Crystal  Symmetry  Functional  Remark  ΔE_mix vs. P4/mmm LaAg2AlIn and P4/mmm LaAg2CdIn [meV per atom]
In2CdAlAg4La2  P4mm  MACE-MPA-0 (machine-learned potential)  doubtful: the cell and its end members may not have kept one structure  -3.363